DFT results

1. monoclinic InGaZnO<sub>4</sub> (P2/m, #10), fluorine interstitial defect (F<sub>i</sub>), Ga and Zn ordered in rows, charge -1, atom: O with 2 Ga at 1.83 to 2.02 Å and 2 Zn at 2.07 to 2.08 Å, 2.4 Å from the defect: r²SCAN ΔSCF (remark: such values missed their lab check) O 1s binding energy shift with respect to the corresponding site in the pristine bulk -0.72 eV, O 1s BE shift referenced to the mean over O sites in the pristine host -0.64 eV, initial-state term of ΔE<sub>B</sub>(O 1s) (defective minus perfect crystal, same site) -0.78 eV, ΔE<sub>B</sub>(O 1s) due to final-state effects (vs. the same site in the pristine host) 0.06 eV
2. an O vacancy with added NH near the interface of amorphous Al2O3 on bixbyite In2O3(001), 0.0 Å into the bixbyite In2O3 from interface 1: HISS (remark: one site in one model; the same calculation in HSE06 missed its lab check) ε(+2/0) relative to the valence band maximum of bixbyite In<sub>2</sub>O<sub>3</sub> 1.31 eV
3. vacuum-separated HfO<sub>2</sub> (001) slab containing 6 cation layers and constructed from the monoclinic structure (space group P21/c), no adsorbates: HSE06 on r²SCAN+rVV10 geometries (remark: this method missed its lab check; the k-mesh can miss a band edge) average bulk-referenced IP of the two surfaces 8.50 eV
4. gas-phase reaction CH2CCHC(CH2)OH → CH2CCCCH2 + H2O: ωB97M(2)//PBE0-D3(BJ) (remark: the same calculation in ωB97M-V missed its lab check on main-group barriers) Eyring activation enthalpy at 298 K (single step) 324.8 kJ/mol